LiMn3(HSeO3)6(SeO3)2 [R-3] | r2SCAN + SOC | Mn orbital moment for magnetization along the c axis -0.013 μ_B | Mn orbital moment for magnetization along the a axis -0.007 μ_B
SnZnAsP [No. 9] | r2SCAN meta-GGA | rms displacement of Zn along the a axis at 298 K 0.105 angstrom | rms displacement of Zn along the b axis at 298 K 0.105 angstrom | u_rms of Zn along c at 298 K 0.106 angstrom | rms displacement of Sn along the a axis at 298 K 0.091 angstrom | rms displacement of Sn along the b axis at 298 K 0.091 angstrom | u_rms of Sn along c at 298 K 0.089 angstrom